[HSE06 with spin-orbit coupling where it matters, over all directions] monoclinic PbHg3CdZn4Sn3O16 (P2): average electron effective mass = 0.21 mₑ
[r²SCAN+rVV10] Co(0001) on ZrSiO4(100) (zircon structure): interface distance d_int = 1.83 Å